Computed values

- oxygen vacancy in amorphous indium–gallium–zinc oxide (In:Ga:Zn atomic ratio 2:1:2), sample #1 (161 atoms), Fermi level at the CBM, relative to ½O<sub>2</sub>: HISS (remark: a learned potential made the glass; not checked against measurements; corrected for the glass's own relaxation) E<sub>form</sub>,min + E<sub>mig</sub> (long-range), charge +2 3.98 eV
- H interstitial in amorphous In-Ga-Zn-O (In:Ga:Zn = 1:1:4), sample #3 (156 atoms), Fermi level at the CBM, relative to ½H<sub>2</sub>: DFT-r2SCAN (remark: a learned potential made the glass; the activation energy is too high, to judge by measurements) E<sub>form</sub>,min + E<sub>mig</sub> (long-range), charge +1 0.07 eV
- V_O in low-density a-InGaZnO<sub>4</sub> (5.24 g/cm³), sample #2 (168 atoms), Fermi level at the CBM, relative to ½O<sub>2</sub>: HISS (remark: a learned potential made the glass; not checked against measurements) E<sub>form</sub>,min + E<sub>mig</sub> (long-range), charge +2 4.84 eV
- vacant O site in amorphous In–Zn oxide (In:Zn = 1:2), sample #2 (156 atoms), Fermi level at the CBM, relative to ½O<sub>2</sub>: DFT-r2SCAN (remark: a learned potential made the glass; not checked against measurements; corrected for the glass's own relaxation) E<sub>form</sub>,min + E<sub>mig</sub> (long-range), charge +2 2.58 eV
- an O vacancy in amorphous In-Ga-Zn oxide (In:Ga:Zn = 1:2:1), mean over samples, Fermi level at the conduction band minimum, against ½O2: HSE06 (relaxed in HSE06) (remark: a learned potential made the glass; not checked against measurements) E<sub>form</sub>,min + E<sub>mig</sub> (long-range), charge +2 4.02 eV
- vacant O site in amorphous In–Zn oxide (In:Zn = 5:1), sample #1 (174 atoms), Fermi level at the CBM, relative to ½O<sub>2</sub>: HSE06 (relaxed in HSE06) (remark: a learned potential made the glass; not checked against measurements) E<sub>form</sub>,min + E<sub>mig</sub> (long-range), charge +2 2.44 eV
- interstitial H in amorphous In-Ga-Zn oxide (In:Ga:Zn = 10:1:1), 177-atom sample no. 7, Fermi level at the conduction band minimum, against ½H2: DFT-HSE06 (remark: a learned potential made the glass; the activation energy is too high, to judge by measurements) E<sub>form</sub>,min + E<sub>mig</sub> (long-range), charge +1 -0.14 eV
- interstitial H in amorphous In-Ga-Zn oxide (In:Ga:Zn = 3:1:1), 168-atom sample no. 8, Fermi level at the conduction band minimum, against ½H2: DFT-HSE06 (remark: a learned potential made the glass; the activation energy is too high, to judge by measurements) E<sub>form</sub>,min + E<sub>mig</sub> (long-range), charge +1 0.02 eV
- vacant O site in amorphous Ga–Zn oxide (Ga:Zn = 1:2), sample #5 (156 atoms), Fermi level at the CBM, relative to ½O<sub>2</sub>: HISS (remark: a learned potential made the glass; not checked against measurements) E<sub>form</sub>,min + E<sub>mig</sub> (long-range), charge +2 5.99 eV
- oxygen vacancy in amorphous indium–gallium–zinc oxide (In:Ga:Zn atomic ratio 2:1:3), sample #3 (162 atoms), Fermi level at the CBM, relative to ½O<sub>2</sub>: DD-PBE0 (remark: a learned potential made the glass; not checked against measurements; a lower path may be missing) E<sub>form</sub>,min + E<sub>mig</sub> (long-range), charge +2 3.52 eV
- H interstitial in amorphous In-Ga-Zn-O (In:Ga:Zn = 2:3:1), sample #8 (174 atoms), Fermi level at the CBM, relative to ½H<sub>2</sub>: HISS (remark: a learned potential made the glass; the activation energy is too high, to judge by measurements) E<sub>form</sub>,min + E<sub>mig</sub> (long-range), charge +1 0.88 eV
- interstitial H in amorphous In-Zn oxide (In:Zn = 1:1), 162-atom sample no. 6, Fermi level at the conduction band minimum, against ½H2: HISS (remark: a learned potential made the glass; the activation energy is too high, to judge by measurements; the highest saddle's energy is only estimated) E<sub>form</sub>,min + E<sub>mig</sub> (long-range), charge +1 0.31 eV
- an O vacancy in amorphous In-Ga-Zn oxide (In:Ga:Zn = 1:3:6), 154-atom sample no. 3, Fermi level at the conduction band minimum, against ½O2: HISS (remark: a learned potential made the glass; not checked against measurements; the highest saddle's energy is only estimated) E<sub>form</sub>,min + E<sub>mig</sub> (long-range), charge +2 5.57 eV
- oxygen vacancy in amorphous indium–gallium–zinc oxide (In:Ga:Zn atomic ratio 4:1:1), sample #4 (174 atoms), Fermi level at the CBM, relative to ½O<sub>2</sub>: DFT-HSE06 (remark: a learned potential made the glass; not checked against measurements; corrected for the glass's own relaxation) E<sub>form</sub>,min + E<sub>mig</sub> (long-range), charge +2 2.55 eV
- vacant O site in amorphous In–Ga oxide (In:Ga = 1:5), sample #5 (180 atoms), Fermi level at the CBM, relative to ½O<sub>2</sub>: HSE06 (relaxed in HSE06) (remark: a learned potential made the glass; not checked against measurements) E<sub>form</sub>,min + E<sub>mig</sub> (long-range), charge +2 4.62 eV
- interstitial H in amorphous In-Ga-Zn oxide (In:Ga:Zn = 3:1:2), 168-atom sample no. 7, Fermi level at the conduction band minimum, against ½H2: DFT-r2SCAN (remark: a learned potential made the glass; the activation energy is too high, to judge by measurements) E<sub>form</sub>,min + E<sub>mig</sub> (long-range), charge +1 0.04 eV
- H interstitial in an amorphous In-Ga mixed oxide (In:Ga = 3:1 by moles of metal), sample #6 (180 atoms), Fermi level at the CBM, relative to ½H<sub>2</sub>: DFT-r2SCAN (remark: a learned potential made the glass; the activation energy is too high, to judge by measurements) E<sub>form</sub>,min + E<sub>mig</sub> (long-range), charge +1 -0.14 eV
- vacant O site in amorphous Ga–Zn oxide (Ga:Zn = 1:1), sample #3 (162 atoms), Fermi level at the CBM, relative to ½O<sub>2</sub>: DFT-HSE06 (remark: a learned potential made the glass; not checked against measurements) E<sub>form</sub>,min + E<sub>mig</sub> (long-range), charge +2 4.80 eV
- interstitial H in amorphous In-Zn oxide (In:Zn = 2:1), mean over samples, Fermi level at the conduction band minimum, against ½H2: DFT-r2SCAN (remark: a learned potential made the glass; the activation energy is too high, to judge by measurements) E<sub>form</sub>,min + E<sub>mig</sub> (long-range), charge +1 -0.35 eV
- vacant O site in amorphous Ga–Zn oxide (Ga:Zn = 5:1), sample #7 (174 atoms), Fermi level at the CBM, relative to ½O<sub>2</sub>: DFT-HSE06 (remark: a learned potential made the glass; not checked against measurements) E<sub>form</sub>,min + E<sub>mig</sub> (long-range), charge +2 5.04 eV
- H interstitial in an amorphous In-Ga mixed oxide (In:Ga = 1:2 by moles of metal), sample #6 (180 atoms), Fermi level at the CBM, relative to ½H<sub>2</sub>: DFT-r2SCAN (remark: a learned potential made the glass; the activation energy is too high, to judge by measurements) E<sub>form</sub>,min + E<sub>mig</sub> (long-range), charge +1 0.37 eV
- H interstitial in an amorphous In-Ga mixed oxide (In:Ga = 1:1 by moles of metal), sample #1 (180 atoms), Fermi level at the CBM, relative to ½H<sub>2</sub>: DFT-HSE06 (remark: a learned potential made the glass; the activation energy is too high, to judge by measurements) E<sub>form</sub>,min + E<sub>mig</sub> (long-range), charge +1 0.23 eV
- interstitial H in non-crystalline In<sub>2</sub>O<sub>3</sub>, sample #3 (180 atoms), Fermi level at the CBM, relative to ½H<sub>2</sub>: DFT-r2SCAN (remark: a learned potential made the glass; the activation energy is too high, to judge by measurements) E<sub>form</sub>,min + E<sub>mig</sub> (long-range), charge +1 -0.45 eV
- vacant O site in amorphous In–Zn oxide (In:Zn = 1:3), average over samples, Fermi energy at the conduction band bottom, with respect to ½O<sub>2</sub>: HISS (remark: a learned potential made the glass; not checked against measurements) E<sub>form</sub>,min + E<sub>mig</sub> (long-range), charge +2 4.16 eV